According to rev-vdW-DF2, a neutral Se antisite on the Te site in MoWSe2Te2 [P-6m2, no. 187] (24-atom cell, from the pure elements) has a defect formation enthalpy ΔHf of -0.81 eV.
According to DFT (PBE), a neutral vacancy on the O sublattice (site 3 of 4) in NbTaY2O8 [C2, no. 5] (24-atom cell, from the pure elements) (remark: doubtful: it includes the strain energy of another functional's geometry) has a defect formation enthalpy ΔHf of 6.28 eV.
At the PET-OMAD-S (machine-learned potential) level, a neutral vacancy on the Ag sublattice in L12 AuAg3 [Pm-3m, no. 221] (32-atom cell, Au-rich) shows a defect formation enthalpy ΔHf of 0.91 eV.
At the PBE+D3 level, a neutral vacancy on the In sublattice (site 5 of 7) in GaIn7N8 [P3m1, no. 156] (48-atom cell, from the pure elements) (remark: doubtful: it includes the strain energy of another functional's geometry) shows a defect formation enthalpy ΔHf of 6.27 eV.
At the revPBE level, a neutral H interstitial in VMoN2 [P-3m1] (36-atom cell, from the pure elements) (remark: doubtful: it includes the strain energy of another functional's geometry) shows a defect formation enthalpy ΔHf of 2.26 eV.
According to DFT-LDA, a neutral Si antisite on the Ge site (site 2 of 9) in Ge9Si [Cm, no. 8] (30-atom cell, Si-rich) (remark: doubtful) has a defect formation enthalpy ΔHf of 0.05 eV.
According to DFT (PBE), a neutral O vacancy (site 1 of 3) in SiO2 [Imma] (36-atom cell, O-rich) has a defect formation enthalpy ΔHf of 5.19 eV.
At the DFT (PBEsol) level, a neutral Nb vacancy in TiNbRu4Al2 [P4/mmm] (32-atom cell, from the pure elements) shows a defect formation enthalpy ΔHf of 4.84 eV.
At the MACE-MPA-0 (machine-learned potential) level, a neutral Sb-on-As antisite (next to 3 In and 3 Sb) in SbIn2As3 [P-6m2] (24-atom cell, from the pure elements) shows a defect formation enthalpy ΔHf of 0.06 eV.
At the DFT-LDA level, a neutral P vacancy (next to 4 Al) in InGaAl4P6 [C222] (24-atom cell, from the pure elements) (remark: doubtful: it includes the strain energy of another functional's geometry) shows a defect formation enthalpy ΔHf of 4.17 eV.
At the SCAN level, a neutral vacancy on the C sublattice (next to 1 Si and 3 Zr) in ZrSiC2 [P3m1, no. 156] (32-atom cell, from the pure elements) (remark: doubtful: it includes the strain energy of another functional's geometry) shows a defect formation enthalpy ΔHf of 1.44 eV.
According to PET-OMat-S (machine-learned potential), a neutral vacancy on the Hf sublattice (next to 2 C and 4 N) in ZrHf3C2N2 [I4/mmm, no. 139] (32-atom cell, from the pure elements) has a defect formation enthalpy ΔHf of 4.47 eV.
According to PBE+D3(BJ), a neutral vacancy on the Se sublattice (site 3 of 3) in MoWSe3Te [P3m1, no. 156] (24-atom cell, from the pure elements) has a defect formation enthalpy ΔHf of 3.46 eV.
At the DFT (PBEsol) level, a neutral As vacancy in Al4P3As [P-4m2] (under +1.5% of biaxial strain in the (001) plane, 32-atom cell, from the pure elements) (remark: doubtful: it includes the strain energy of another functional's geometry) shows a defect formation enthalpy ΔHf of 4.09 eV.
At the PET-MAD-S 1.6 (machine-learned potential) level, a neutral Ag vacancy in AgAl6 [C2/m] (28-atom cell, Al-rich) shows a defect formation enthalpy ΔHf of 0.73 eV.
At the r2SCAN meta-GGA level, a neutral vacancy on the O sublattice in ZrSiO [P4/nmm, no. 129] (24-atom cell, from the pure elements) shows a defect formation enthalpy ΔHf of 5.58 eV.
According to PET-OMat-S (machine-learned potential), a neutral Ti antisite on the Ba site in tetragonal barium titanium oxide (40-atom cell, from the pure elements) has a defect formation enthalpy ΔHf of 2.08 eV.
According to PBE+D3(BJ), a neutral Si interstitial in GeSiS4 [I-4, no. 82] (30-atom cell, from the pure elements) (remark: doubtful: it includes the strain energy of another functional's geometry) has a defect formation enthalpy ΔHf of 1.74 eV.
According to DFT (PBEsol), a neutral vacancy on the Pd sublattice in Cu2AgPd [P4/mmm, no. 123] (32-atom cell, from the pure elements) has a defect formation enthalpy ΔHf of 1.76 eV.
At the r2SCAN+rVV10 level, a neutral vacancy on the O sublattice in rutile tin(IV) oxide [P4_2/mnm, no. 136] (24-atom cell, Sn-rich) (remark: doubtful: it includes the strain energy of another functional's geometry) shows a defect formation enthalpy ΔHf of 1.82 eV.
According to DFT (PBE), a neutral vacancy on the O sublattice (site 1 of 2) in ZnMgO2 [Pmc2_1, no. 26] (32-atom cell, from the pure elements) has a defect formation enthalpy ΔHf of 4.69 eV.
According to PET-MAD-S 1.6 (machine-learned potential), a neutral As-on-Al antisite (site 1 of 3) in Ga3Al3P4As2 [Pmm2] (24-atom cell, from the pure elements) has a defect formation enthalpy ΔHf of 2.88 eV.
At the r2SCAN+rVV10 level, a neutral vacancy on the Sb sublattice in gallium(III) antimonide (GaSb) (32-atom cell, Sb-rich) (remark: doubtful: it includes the strain energy of another functional's geometry) shows a defect formation enthalpy ΔHf of 3.61 eV.
At the DFT (PBE) level, a neutral vacancy on the Au sublattice in C15 PbAu2 (24-atom cell, Pb-rich) (remark: doubtful: it includes the strain energy of another functional's geometry) shows a defect formation enthalpy ΔHf of 0.38 eV.